Formula  Space group  Case  Theory  Remark  Result
amorphous mixed oxide of indium, gallium and zinc in the atomic proportions 1:4:1  -  O atom (neighbours Ga at 1.81 Å (which has 3 O), Ga at 1.93 Å (5 O), Zn at 2.07 Å (5 O), Ga at 2.28 Å (5 O); 3.01 Å from the defect) at an O vacancy (charge +1; the missing O was bonded to 2 Ga and 1 Zn; nearest metals Ga at 1.8 Å, Ga at 1.9 Å, Zn at 2.2 Å, Zn at 3.6 Å and Zn at 3.7 Å)  LAK on r²SCAN geometries  not checked against measurements; a learned potential made the glass; this form is never the stable one in HSE06  isotropic ¹⁷O hyperfine coupling -24.6 MHz; principal ¹⁷O hyperfine value (smallest in size) -14.5 MHz; principal ¹⁷O hyperfine value (middle in size) -14.8 MHz; principal ¹⁷O hyperfine value (largest in size) -44.3 MHz
monolayer of MoS2, then modified (added O: 0.7 per nm²)  -  recoil ejection of SO from the surface, single 4.398 eV recoil event, entire SO fragment knocked perpendicularly away from the surface, initially held by 3 S–Mo bonds with its S atom 1.47 Å lower than the highest atom, lateral cell area 1.40 nm², 0 K  r²SCAN molecular dynamics  -  magnetic moment within the SO's atomic spheres (at 14 fs) 0.00 μB; magnetic moment within the SO's atomic spheres (at 34.02 fs) 0.00 μB; magnetic moment within the SO's atomic spheres (at 91.02 fs) 1.11 μB; magnetic moment within the SO's atomic spheres (at 151.01 fs) 1.28 μB
Co(0001) with its terrace covered by 1.2 I per nm²  -  etch step *CoI + *I → CoI2(g) (the Co is an adatom, and takes I from the terrace), 0.84 nm^2 surface supercell  RPBE//r²SCAN+rVV10  not checked against measurements; the open-shell product is less sure  reaction energy (to the separated products) 2.39 eV; desorption energy of the gaseous product 2.38 eV; desorption energy of the gaseous product (from its lowest adsorbed form found) 2.51 eV
surface reaction SiCl3N(CH3)2_ads → N(CH3)2_ads + SiCl3_ads on C54 TiSi2(111), Si termination  -  -  harmonic transition-state theory on r²SCAN+rVV10//rev-vdW-DF2  the same calculation in rev-vdW-DF2 missed its lab check on barriers; only an estimate, as no saddle converged  log10 of the forward rate constant in s⁻¹ (200 °C) -2.9; log10 of the forward rate constant in s⁻¹ (300 °C) -0.3; log10 of the forward rate constant in s⁻¹ (400 °C) 1.5; log10 of the backward rate constant in s⁻¹ (300 °C, per site at unit coverages) -3.9; log10 of the reaction probability per collision from the gas (300 °C) -12.5
isolated Rb⁰–Te⁰ atom pair  -  most stable electronic state found within the spin-unrestricted approach  scalar-relativistic r²SCAN  -  expectation value of S² (1.3 Å apart) 0.75; expectation value of S² (1.4 Å apart) 0.75; expectation value of S² (1.5 Å apart) 0.75; expectation value of S² (1.6 Å apart) 0.75; expectation value of S² (1.8 Å apart) 0.75; expectation value of S² (2 Å apart) 0.75
polar orthorhombic (Pca21) ZrO2 with Y on 6.25% of the cation sites and compensating vacancies on 1.56% of the O sites  -  (001) film at +1% biaxial strain, one quasi-random Zr30Y2O63 cell, lowest unconstrained path found for polarization reversal in 32 formula units  LDA  not checked against measurements  switching barrier 24.9 meV per formula unit
Y-doped zinc-blende Al0.67Sc0.33N (8.33% of cations replaced)  -  fully relaxed, single Al28Sc16Y4N48 SQS  HSE06 on r²SCAN+rVV10 geometries  this method missed its lab check  calculated band gap (counting any defect levels) 3.67 eV
amorphous mixed oxide of indium, gallium and zinc in the atomic proportions 3:2:1  -  Ga atom (neighbours O at 1.88, 1.89, 1.92 and 2.00 Å; H at 1.70 Å; nearest metal Zn at 3.02 Å; 1.7 Å from the defect) at an O vacancy holding one H (charge -1; as H on metal; the missing O was bonded to 2 In and 2 Ga; nearest metals In at 2.0 Å, In at 2.3 Å, Ga at 2.3 Å, Ga at 2.3 Å and In at 2.9 Å)  HSE06 on r²SCAN geometries  such values missed their lab check; a learned potential made the glass; it may ionize in a larger cell; metals trap two of the electrons, and in HSE06 such forms are almost never as stable as charge +1  quadrupole coupling C_Q of ⁷¹Ga 18.3 MHz; field-gradient asymmetry η 0.37
amorphous Si3N4 surface with 4.3 NH2 nm⁻² and 4.3 NH nm⁻²  -  reaction N-[C2H6ClSi]* + HfCl4 → N-HfCl3* + [C2H6ClSi]Cl at a full inhibitor layer of dichlorodimethylsilane (bound by SiMe2Cl2 + H* → SiC2H6Cl* + HCl; 2.6 per nm²), less one molecule per cell,, 1.16 nm² surface unit cell, gas-phase pressure of 10 Pa  transition-state theory on ωB97M-V//r²SCAN+rVV10  not checked against measurements; an unconfirmed saddle; its edge-sharing tetrahedra may be unusually reactive; one patch of a glass that a learned potential made; the slab has a lower form; with estimated vibrations  log10 of the rate constant of the reaction from the adsorbed state in s⁻¹ (250 °C) -19.8
InGaZnO4 in the amorphous phase  -  Zn atom (bonded to 4 O; 3.62 Å from the defect) at an O vacancy (charge 0; the missing O was bonded to 2 Ga and 2 Zn; nearest metals Ga at 1.4 Å, Zn at 1.6 Å, Zn at 2.3 Å, Ga at 2.4 Å and Zn at 3.5 Å)  r2SCAN  not checked against measurements; a learned potential made the glass; with the core hole its sign may differ  initial-state Zn 1s binding-energy shift (relative to its element's mean in the defect-free film) -0.08 eV; initial-state Zn 1s binding-energy shift (relative to the same atom without the defect) -0.09 eV
gaseous AsF4  -  name: arsenic tetrafluoride  CCSD(T)//ωB97X-D3(BJ)  not checked against measurements  vertical ionization energy 11.45 eV; adiabatic ionization energy 9.16 eV; vertical electron affinity 3.20 eV; adiabatic electron affinity 4.38 eV; anion vertical detachment energy 5.39 eV
gaseous RuF(CO)3  -  name: tricarbonylfluororuthenium  ωB97M-V without VV10//ωB97X-D3(BJ)  -  dipole moment 2.55 D
molybdenum  Im-3m  migration of a substitutional Re impurity atom into a neighboring V_Mo, migration path of 2.73 Å, initial-to-final site vector (0.5, 0.5, 0.5) in crystal coordinates  RPBE + a wind-force scattering model  the same calculation in r2SCAN missed its lab check; the scattering model may not suit this case; its sign is often wrong in transition metals  electron-wind coefficient K, the wind's effective charge times the resistivity (negative if pushed along the electron flow) (current along the jump) 51 μΩ cm
metallic rhodium  Fm-3m  silicon substitutional  r2SCAN  the same calculation in PBEsol missed its lab check  isotropic principal value of the elastic dipole (positive if it expands the crystal) -3.0 eV
electron-induced heterolytic cleavage GeOCl2 → GeCl2⁺ + O⁻ in the gas phase  -  -  r²SCAN-D4//ωB97X-D3(BJ)  not checked against measurements  thermochemical threshold energy at 0 K 11.94 eV
first transition state in the aqueous cleavage of the B-F bond of [B(OH)F2-F]⁻ by water (helped by HF)  -  3 further explicit waters, etchant at 1 mol/L, dissociative path; at this point: B-F breaks and H transfer  ωB97M-V/SMD//B3LYP-D4  -  B-F Wiberg bond order (bond to the leaving group) 0.14; intrinsic atomic orbital charge on the central B 1.10 e; intrinsic atomic orbital charge on the leaving F -0.57 e